{"compound": "gamma′-trinickel aluminide(111) surface", "method": "r2SCAN", "adsorption energy of H2O by r2SCAN [eV]": -0.38, "adsorption energy of NH3 by r2SCAN [eV]": -0.79, "adsorption energy of H2O less that of NH3 by r2SCAN [eV]": 0.408}
{"compound": "cubic copper silicide (Cu15Si4)", "space_group": "I-43d, #220", "system": "(111) slab", "method": "r2SCAN", "adsorption energy of H2O by r2SCAN [eV]": -0.63, "adsorption energy of NH3 by r2SCAN [eV]": -1.10, "adsorption energy of H2O less that of NH3 by r2SCAN [eV]": 0.466}
{"compound": "Pt2Cu2Be", "space_group": "I4/mmm", "system": "(001) surface", "method": "r2SCAN", "adsorption energy of H2O by r2SCAN [eV]": -0.44, "adsorption energy of NH3 by r2SCAN [eV]": -0.72, "adsorption energy of H2O less that of NH3 by r2SCAN [eV]": 0.28}
{"compound": "tetragonal strontium ruthenium germanide (SrRuGe)", "space_group": "P4/nmm, #129", "system": "(001) slab", "method": "r2SCAN", "adsorption energy of H2O by r2SCAN [eV]": -0.75, "adsorption energy of NH3 by r2SCAN [eV]": -0.62, "adsorption energy of H2O less that of NH3 by r2SCAN [eV]": -0.139}
{"compound": "SrCu2Ge2", "space_group": "I4/mmm", "system": "(103) surface", "method": "r2SCAN", "adsorption energy of H2O by r2SCAN [eV]": -0.63, "adsorption energy of NH3 by r2SCAN [eV]": -0.69, "adsorption energy of H2O less that of NH3 by r2SCAN [eV]": 0.058}
{"compound": "cubic copper nickel oxide (CuNi2O4)", "space_group": "Fd-3m, #227", "system": "(100) slab", "method": "r2SCAN", "adsorption energy of H2O by r2SCAN [eV]": -0.83, "adsorption energy of NH3 by r2SCAN [eV]": -1.04, "adsorption energy of H2O less that of NH3 by r2SCAN [eV]": 0.206}
{"compound": "VNi15Al4", "space_group": "P4/mmm", "system": "(115) surface", "method": "r2SCAN", "adsorption energy of H2O by r2SCAN [eV]": -0.81, "adsorption energy of NH3 by r2SCAN [eV]": -1.13, "adsorption energy of H2O less that of NH3 by r2SCAN [eV]": 0.319}
{"compound": "ZnNiTe3O8", "space_group": "C2", "system": "(111) surface, slab: large", "method": "r2SCAN", "adsorption energy of H2O by r2SCAN [eV]": -0.91}
{"compound": "δ-tungsten mononitride(0001) surface", "space_group": "P-6m2, #187", "method": "r2SCAN", "adsorption energy of H2O by r2SCAN [eV]": -0.64, "adsorption energy of NH3 by r2SCAN [eV]": -1.22, "adsorption energy of H2O less that of NH3 by r2SCAN [eV]": 0.58}
{"compound": "W4Mo", "space_group": "I4/m", "method": "r2SCAN", "adsorption energy of H2O by r2SCAN [eV]": -0.66, "adsorption energy of NH3 by r2SCAN [eV]": -1.12, "adsorption energy of H2O less that of NH3 by r2SCAN [eV]": 0.457}
{"compound": "tetragonal yttrium cobalt boride (YCo2B2)", "space_group": "I4/mmm, #139", "system": "(001) slab", "method": "r2SCAN", "adsorption energy of H2O by r2SCAN [eV]": -0.96, "adsorption energy of NH3 by r2SCAN [eV]": -1.00, "adsorption energy of H2O less that of NH3 by r2SCAN [eV]": 0.044}
{"compound": "orthorhombic Th3Ru intermetallic", "space_group": "Cmcm, #63", "system": "(010) slab", "method": "r2SCAN", "adsorption energy of H2O by r2SCAN [eV]": -0.64, "adsorption energy of NH3 by r2SCAN [eV]": -0.70, "adsorption energy of H2O less that of NH3 by r2SCAN [eV]": 0.058}
{"compound": "SrRu2Ge2", "space_group": "I4/mmm", "system": "(001) surface", "method": "r2SCAN", "adsorption energy of H2O by r2SCAN [eV]": -0.81, "adsorption energy of NH3 by r2SCAN [eV]": -0.68, "adsorption energy of H2O less that of NH3 by r2SCAN [eV]": -0.123}
{"compound": "rhombohedral Ir3Cu intermetallic", "space_group": "R-3m, #166", "system": "(0001) slab", "method": "r2SCAN", "adsorption energy of H2O by r2SCAN [eV]": -0.47, "adsorption energy of NH3 by r2SCAN [eV]": -1.11, "adsorption energy of H2O less that of NH3 by r2SCAN [eV]": 0.634}
{"compound": "PdAg", "space_group": "P4/nmm", "system": "(001) surface, slab: large", "method": "r2SCAN", "adsorption energy of H2O by r2SCAN [eV]": -0.26, "adsorption energy of NH3 by r2SCAN [eV]": -0.39, "adsorption energy of H2O less that of NH3 by r2SCAN [eV]": 0.128}
{"compound": "Ni4B3", "space_group": "C2/c", "method": "r2SCAN", "adsorption energy of H2O by r2SCAN [eV]": -0.71, "adsorption energy of NH3 by r2SCAN [eV]": -1.19, "adsorption energy of H2O less that of NH3 by r2SCAN [eV]": 0.476}
{"compound": "orthorhombic TmRuZn intermetallic", "space_group": "Imma, #74", "system": "(101) slab", "method": "r2SCAN", "adsorption energy of H2O by r2SCAN [eV]": -1.01, "adsorption energy of NH3 by r2SCAN [eV]": -1.09, "adsorption energy of H2O less that of NH3 by r2SCAN [eV]": 0.074}
{"compound": "NiPdSi2", "space_group": "Pmc21", "system": "(110) surface", "method": "r2SCAN", "adsorption energy of H2O by r2SCAN [eV]": -0.49, "adsorption energy of NH3 by r2SCAN [eV]": -1.07, "adsorption energy of H2O less that of NH3 by r2SCAN [eV]": 0.58}
{"compound": "orthorhombic GdIrCu intermetallic", "space_group": "Pnma, #62", "system": "(210) slab, slab: large", "method": "r2SCAN", "adsorption energy of H2O by r2SCAN [eV]": -0.85, "adsorption energy of NH3 by r2SCAN [eV]": -0.97, "adsorption energy of H2O less that of NH3 by r2SCAN [eV]": 0.12}
{"compound": "melilite-type Ba2MgGe2O7(101) surface", "method": "r2SCAN", "adsorption energy of H2O by r2SCAN [eV]": -1.34}
{"compound": "hexagonal LuAgSn intermetallic", "space_group": "P-62m, #189", "method": "r2SCAN", "adsorption energy of H2O by r2SCAN [eV]": -1.22, "adsorption energy of NH3 by r2SCAN [eV]": -1.41, "adsorption energy of H2O less that of NH3 by r2SCAN [eV]": 0.19}
{"compound": "inverse Heusler Fe2CoSi(110) surface", "method": "r2SCAN", "adsorption energy of H2O by r2SCAN [eV]": -0.54, "adsorption energy of NH3 by r2SCAN [eV]": -0.87, "adsorption energy of H2O less that of NH3 by r2SCAN [eV]": 0.328}
{"compound": "hR24-tungsten triboride(10-11) surface", "space_group": "R-3m, #166", "method": "r2SCAN", "adsorption energy of H2O by r2SCAN [eV]": -0.45}
{"compound": "monoclinic Ru2Ir3 intermetallic", "space_group": "C2/c, #15", "system": "(20-1) slab", "method": "r2SCAN", "adsorption energy of H2O by r2SCAN [eV]": -0.68, "adsorption energy of NH3 by r2SCAN [eV]": -1.25, "adsorption energy of H2O less that of NH3 by r2SCAN [eV]": 0.573}
{"compound": "orthorhombic NbCu3 intermetallic", "space_group": "Pmmn, #59", "method": "r2SCAN", "adsorption energy of H2O by r2SCAN [eV]": -0.72, "adsorption energy of NH3 by r2SCAN [eV]": -1.04, "adsorption energy of H2O less that of NH3 by r2SCAN [eV]": 0.326}
{"compound": "Fe4Co8GaSi3", "space_group": "R-3m", "system": "(11-20) surface", "method": "r2SCAN", "adsorption energy of H2O by r2SCAN [eV]": -0.54, "adsorption energy of NH3 by r2SCAN [eV]": -0.88, "adsorption energy of H2O less that of NH3 by r2SCAN [eV]": 0.347}
{"compound": "tetragonal CaZr2Rh3 intermetallic", "space_group": "P4/mmm, #123", "system": "(110) slab, slab: large", "method": "r2SCAN", "adsorption energy of H2O by r2SCAN [eV]": -0.94, "adsorption energy of NH3 by r2SCAN [eV]": -1.11, "adsorption energy of H2O less that of NH3 by r2SCAN [eV]": 0.169}